Calculated properties

When the interface between CuAu (101) and RhSi (001) is calculated with r²SCAN+rVV10, the work of separation is 2.48 J/m², the work of adhesion (at most twice the metal's surface energy) is 2.48 J/m², the contact angle is 40 degrees and the spacing is 2.02 Å.
We ran r²SCAN+rVV10 on a Sc2O3 (110)/BaO (100) junction and found that its work of separation is 1.15 J/m², its shortest distance across is 2.02 Å and its interface dipole is 1.60 eV.